Calculated properties

[LAK on r2SCAN geometries] amorphous In-Ga-Zn-O (In:Ga:Zn = 4:1:1), In atom (bonded to 5 O; 2.48 Å from the defect) at interstitial H (charge -1; as a hydroxyl; nearest metals In at 2.5 Å, In at 2.5 Å, Zn at 2.5 Å, In at 2.8 Å and In at 3.0 Å) (remark: such values missed their lab check, which had only other elements; a learned potential made the glass; metals trap two of the electrons, and in HSE06 such forms are almost never as stable as charge +1; includes a lasting rearrangement of the glass; the sign means little, as η is near 1): nuclear quadrupole interaction constant C_Q(¹¹⁵In) = 205 MHz
[LAK on r2SCAN geometries] amorphous In-Ga-Zn oxide (In:Ga:Zn = 3:2:1), In atom (bonded to 6 O; to 5 O without the defect; 2.72 Å from the defect) at an O vacancy holding two H (charge +2; as one H on metal and a hydroxyl; the missing O was bonded to 2 In and 1 Ga; nearest metals In at 2.0 Å, In at 2.1 Å, Ga at 2.8 Å, Ga at 3.0 Å and Ga at 3.4 Å) (remark: such values missed their lab check, which had only other elements; a learned potential made the glass; the sign means little, as η is near 1): nuclear quadrupole interaction constant C_Q(¹¹⁵In) = 308 MHz